DFT results

[MACE-MPA-0 (machine-learned potential)] monoclinic SnIn2HgMg2 [Pm, No. 6]: formation energy = -0.07 eV per atom
[DFT-PBEsol] HfZrMo4 [F-43m], at 10 GPa: lattice constant a = 7.403 Å, density = 10.70 g/cm³, mean distance to the nearest neighbour = 2.768 Å